Simulation summary

1. Sc2HfNiCu2Al3 (Amm2), +1.2% biaxial strain in the (001) plane: r2SCAN longest distance from Ni to its first shell of neighbours 2.806 Å, strain normal to the (001) plane -1.012 %
2. MnNiSeS (Pmm2): r2SCAN+rVV10 longest distance from Ni to its first shell of neighbours 2.552 Å
3. MoNiAg2Al6 (Amm2), at 3 GPa: r2SCAN longest distance from Ni to its first shell of neighbours 2.813 Å, change in volume -2.261 %
4. RuNi₅ (Amm2), ε_biax = +3.6% in the (010) plane: PBEsol longest distance from Ni to its first shell of neighbours 2.615 Å, strain normal to the (010) plane -2.505 %